r2SCAN+rVV10 run on ScCoNi₃As₄ (R3m) finished: density = 7.11 g/cc, energy relative to competing phases = 81 meV per atom, atomisation energy per atom = 4.53 eV per atom, electronic DOS g(E_F) = 0.56 per eV per atom
hybrid DFT (HSE06) run on Ag2SiO3 (P212121) finished: calculated band-gap energy = 2.03 eV
hybrid DFT (HSE06) run on LiNO₃ (lithium nitrate) (P6₁22) finished: calculated band-gap energy = 5.65 eV
r2SCAN+rVV10 run on CaLaYPo₄ (Cm) finished: magnetic moment per atom = 0.00 μB per atom
DFT (r2SCAN) run on Sr2Pb (Pnma) finished: heat of formation = -0.72 eV per atom
r2SCAN+U run on Co2GeO5 (C2/c) finished: calculated band-gap energy = 1.88 eV
r2SCAN+rVV10 run on ordered GaSb₀.₅As₀.₅ (Pna2₁) finished: heat of formation = -0.30 eV per atom
DFT (r2SCAN) run on MoFe2B4 (Immm) finished: magnetic moment per atom = 0.00 μB per atom
DFT (r2SCAN) run on CeRe₄Al₂ (Cmmm) finished: volume = 18.3 Å³ per atom
DFT (r2SCAN) run on SrGeO₂ (P-1) finished: heat of formation = -2.32 eV per atom
r2SCAN+U+rVV10 run on Fe3(HPO4)(H2PO4)(OH)6·6H2O (P1) finished: heat of formation = -1.39 eV per atom
DFT (r2SCAN) run on Nb₃N₂ (C2/m) finished: calculated band-gap energy = 0.00 eV
DFT (r2SCAN) run on Zn₃TiO₅ (Pmn2₁) finished: magnetic moment per atom = 0.00 μB per atom
r2SCAN+U run on CrWF₆ (R32) finished: modulus of rigidity = 27 GPa, elastic modulus = 65 GPa
DFT (r2SCAN) run on MnRhB (Amm2) finished: density = 8.28 g/cc, energy relative to competing phases = 86 meV per atom, atomisation energy per atom = 5.34 eV per atom, electronic DOS g(E_F) = 0.37 per eV per atom
r2SCAN+rVV10 run on Sn3GeTe4 (R3m) finished: magnetic moment per atom = 0.00 μB per atom
DFT (r2SCAN) run on BaAl₂O₃(TeO₃) (P2₁2₁2₁) finished: volume = 16.1 Å³ per atom
DFT (r2SCAN) run on BaFe₂Ge₂ (I4/mmm) finished: density = 6.04 g/cc, atomisation energy per atom = 4.06 eV per atom, electronic DOS g(E_F) = 0.162 per eV per atom
DFT (r2SCAN) run on NbCrSn₄ (F222) finished: volume = 21.9 Å³ per atom
DFT (r2SCAN) run on α-Al2O3 (R-3c), (10-17) surface finished: specific surface energy = 2.20 J/m^2 [experiment: Al2O3 (R-3c): mean surface energy = 1 J/m² (from equilibrium with liquid nickel, sessile drop)]
PBEsol+DMFT at 600 K with a fixed double counting run on Ti₇MnAl₂₄ (Pm-3m) finished: magnetic-ion share of the DMFT DOS at the gap edge where that share is smaller (0 if gapless or if a wide band sets the gap) = 0.00 %
DFT (r2SCAN) run on In₂HfO₅ (P-1) finished: calculated band-gap energy = 2.82 eV
r2SCAN+U run on Cu₅CoSc₆O₁₃ (Amm2) finished: energy gain of the lowest magnetic state found (collinear or noncollinear) over the trial's own order = 0.0 meV per magnetic atom, non-collinear energy gain ΔE at fixed cell and atomic positions = 0.0 meV per magnetic atom, energy gain of noncollinear order over the lowest collinear state = 0.0 meV per magnetic atom, noncoplanar energy gain ΔE vs. the lowest collinear or coplanar spin arrangement = 0.0 meV per magnetic atom, E_FM − E_min (minimum over collinear and non-collinear orders) = 251 meV per magnetic atom, magnetisation μ₀M with spins free to rotate = 0.00 T
r2SCAN+rVV10 run on CaPb₂ (R-3m) finished: volume = 33.2 Å³ per atom
PBEsol+DMFT at 600 K with a fixed double counting, paramagnetic run on Fe₃Ni₂N (C2/m), double counting: fixed, bands: pbesol, kelvin: 600 finished: gap in the paramagnetic DMFT spectral function = 0.0 eV, largest long-time local moment (z component, paramagnetic DMFT) = 2.16 μB, highest DMFT-calculated instantaneous local moment along the quantization axis = 2.57 μB
r2SCAN+rVV10 run on Sr₂ZrSe₄ (Pbam) finished: density = 4.91 g/cc, energy relative to competing phases = 34 meV per atom, atomisation energy per atom = 4.96 eV per atom
BEEF-vdW run on Ta₄Si (P2₁/m), compare: mixture finished: E_f (BEEF-vdW) = -0.338 eV per atom, Bayesian error estimate for the energy of formation (BEEF-vdW) = 0.094 eV per atom, spread in the energy relative to the mixture of competing phases = 8 meV per atom, ensemble fraction with E < E(competing-phase mixture) = 3 %
DFT (r2SCAN) run on Ba₂FeN (I4/mcm) finished: density = 4.80 g/cc, energy relative to competing phases = 53 meV per atom, atomisation energy per atom = 3.77 eV per atom, electronic DOS g(E_F) = 0.70 per eV per atom
r2SCAN+rVV10 run on CdGaAsO (P2₁/c) finished: volume = 18.7 Å³ per atom
DFT-PBEsol run on MnFe₂B (Pnma), (210) surface plane finished: WF = 4.08 eV
r2SCAN+rVV10 run on Mn₅S₈ (C2/m) (remark: the magnetic order is undecided) finished: largest local moment = 3.99 μB, μ_0M = 0.45 T, absolute spin polarisation at the Fermi level = 99 %, FM stabilisation energy against the most favourable competing order = -12 meV per magnetic atom
r2SCAN+U run on V(OH)₂ (P-3m1) finished: modulus of rigidity = 34 GPa, elastic modulus = 85 GPa